DFT results

polar Pca2₁ ZrO2 with cation-site fractions of 6.25% Zn and 6.25% W, stress-free, one quasi-random Zr28Zn2W2O64 cell, lowest unconstrained path found for polarization reversal in 32 formula units | r2SCAN+rVV10 | cell volume per cation at the saddle point 33.96 Å^3 | computed Eg (at the transition state) 3.1 eV
Y- and H-doped o-Hf0.5Zr0.5O2 (Pca2₁), Y on 6.25% of cation sites and H on 3.12% of anion sites, stress-free, one quasi-random Hf15Zr15Y2O62H2 cell, uniform polarization reversal through the tetragonal structure | r2SCAN+rVV10 | cell volume per cation at the saddle point 33.78 Å^3 | computed Eg (at the transition state) 4.7 eV
Ti-doped m-Hf0.5Zr0.5O2 (P21/c), 12.5 cat% Ti, clamped to the polar phase's (111) plane at -2% biaxial strain, in its own lowest orientation, one quasi-random Hf14Zr14Ti4O64 cell | r2SCAN+rVV10 (remark: the monoclinic phase is strongly distorted) | average volume per cation 33.92 Å^3 | mean in-plane stress (tensile positive) -3.5 GPa
polar Pca2₁ Hf0.5Zr0.5O2 containing Lu on 6.25% of cation sites together with compensating O-site vacancies on 1.56% of O sites, (001) film at 0% biaxial strain, one quasi-random Hf15Zr15Lu2O63 cell, uniform polarization reversal with oxygen crossing the cation planes, through Pbcm | r2SCAN+rVV10 | cell volume per cation at the saddle point 32.98 Å^3 | computed Eg (at the transition state) 3.7 eV
wurtzite AlN co-doped with 12.5% Mg and 12.5% Zr on the cation sublattice, with the dopants filling adjacent basal planes one after another, stress-free, Al36Mg6Zr6N48 cell, lowest unconstrained path found for polarization reversal in 48 formula units | r2SCAN+rVV10 | cell volume per cation at the saddle point 22.78 Å^3 | c/a ratio in the transition-state geometry 1.637 | computed Eg (at the transition state) 2.5 eV
polar orthorhombic (Pca21) HfO2 with Mg on 6.25% of the cation sites and compensating vacancies on 3.12% of the O sites, (111) film at -2% biaxial strain, one quasi-random Hf30Mg2O62 cell, uniform polarization reversal with the polar and spacer layers swapping roles | r2SCAN+rVV10 | cell volume per cation at the saddle point 32.73 Å^3 | computed Eg (at the transition state) 4.5 eV
polar orthorhombic HfO2 (space group 29) with a cation-site Ti fraction of 6.25%, (001) film at 0% biaxial strain, one quasi-random Hf30Ti2O64 cell, uniform polarization reversal with the polar and spacer layers swapping roles | r2SCAN+rVV10 | cell volume per cation at the saddle point 33.26 Å^3 | computed Eg (at the transition state) 3.5 eV
sulfur-substituted ZnO in the layered hexagonal structure held planar, with 8.33% of anion sites occupied by S, stress-free, Zn48O44S4 cell | r2SCAN+rVV10 | average volume per cation 23.62 Å^3 | c-to-a ratio 1.335